Calculated properties

Formula; Symmetry; System; Method; Remark; γ_surf [J m⁻²]
Ag2ZnIn; I4/mmm; (100) surface, 8.3 Å film; GAM; doubtful: it includes the strain energy of another functional's geometry; 0.67
Mg5SSe4; Immm, #71; (010)-oriented surface, 8.1 Å film; rVV10; doubtful: it includes the strain energy of another functional's geometry; 0.50
SrZnSi; P63/mmc; (11-20) surface, 8.5 Å film; DFT-r2SCAN; -; 1.02
Sc2CuGa2; C2/m; (010) surface, 4.1 Å film; DFT-HSE06; doubtful: it includes the strain energy of another functional's geometry; 1.57
Ni3Pt; I4/mmm, #139; (100)-oriented surface, 5.4 Å film; HSEsol; doubtful: it includes the strain energy of another functional's geometry; 1.91
Cu4Pd5; I4/mmm, #139; (101)-oriented surface, 6.7 Å film; PET-OMat-S (machine-learned potential); -; 1.52
LiNi2Si; Fm-3m, #225; (110)-oriented surface, 3.9 Å film; optB88-vdW; doubtful: it includes the strain energy of another functional's geometry; 1.37
CoTeY3; P21/m, #11; (110)-oriented surface, 10.4 Å film; MACE-MPA-0 (machine-learned potential); -; 0.92
CuNi5; P4/mmm, #123; (101)-oriented surface, 4.8 Å film; MEAM (force field); -; 1.82
Ir4Rh5Ni; P4/mmm; (110) surface, 5.7 Å film; DFT-HSE06; doubtful: it includes the strain energy of another functional's geometry; 2.78
AlN2RuTi4; P-6m2, #187; (11-20)-oriented surface, 5.9 Å film; DFT-r2SCAN; -; 2.42
GeInTe3; P21/m, #11; (010)-oriented surface, 6.4 Å film; DFT-HSE06; doubtful: it includes the strain energy of another functional's geometry; 0.28
Fe8Ni; I4/mmm, #139; (100)-oriented surface, 8.4 Å film; DFT-r2SCAN; -; 2.66
ScTa2Ru; Immm; (010) surface, 9.0 Å film; MACE-MPA-0 (machine-learned potential); -; 2.04
MnSb2Sr; P4/nmm, #129; (100)-oriented surface, 8.7 Å film; DFT-r2SCAN; "not the ground state; doubtful: it includes the strain energy of another functional's geometry"; 0.75
wurtzite MgS; P63mc, #186; (11-20)-oriented surface, 10.1 Å film; DFT (LDA); doubtful: it includes the strain energy of another functional's geometry; 0.74
BeCdSe2; Pna21, #33; (100)-oriented surface, 16.8 Å film; SCAN; doubtful: it includes the strain energy of another functional's geometry; 0.39
Rh3Sn; Pm-3m, #221; (111)-oriented surface, 4.5 Å film; DFT-HSE06; doubtful: it includes the strain energy of another functional's geometry; 1.55
B2CU; Pmma, #51; (001)-oriented surface, 12.2 Å film; r2SCAN+D4; -; 3.43
Ni2YZn4; I4/mmm, #139; (101)-oriented surface, 11.7 Å film; PET-OMat-S (machine-learned potential); -; 1.39
Au2Sb; P63/mmc, #194; (0001)-oriented surface, 17.1 Å film; DFT-r2SCAN; -; 1.15
CuGaZr; Pnma, #62; (010)-oriented surface, 8.3 Å film; DFT-HSE06; doubtful: it includes the strain energy of another functional's geometry; 1.91
BaGe2Ru2; Fddd, #70; (100)-oriented surface, 7.9 Å film; r2SCAN+SOC; doubtful: it includes the strain energy of another functional's geometry; 1.39
In2O8SnTe; Cmmm, #65; (010)-oriented surface, 3.5 Å film; DFT-PBEsol; -; 0.73
Al4HfNi2Y; Amm2, #38; (010)-oriented surface, 4.1 Å film; DFT-r2SCAN; -; 1.88
GaIn3P2Sb2; R3m, #160; (11-20)-oriented surface, 6.5 Å film; DFT-PBEsol; -; 0.56
KLaS2; R-3m, #166; (11-20)-oriented surface, 4.2 Å film; DFT-HSE06; -; 0.55
Al4Ge2RhY2; I4/mmm, #139; (100)-oriented surface, 4.2 Å film; N12; doubtful: it includes the strain energy of another functional's geometry; 1.55
V3N2; R-3c; (0001) surface, 4.7 Å film; DFT (LDA); doubtful: it includes the strain energy of another functional's geometry; 3.14
FeRh2In; Fm-3m; (110) surface, 4.4 Å film; vdW-DF-cx; doubtful: it includes the strain energy of another functional's geometry; 1.84
CrFe5Ni6; C2/m, #12; (100)-oriented surface, 6.1 Å film; PET-OMat-S (machine-learned potential); -; 2.16
MoTa2; I4/mmm, #139; (110)-oriented surface, 9.1 Å film; rMS-RPBEl; doubtful: it includes the strain energy of another functional's geometry; 2.63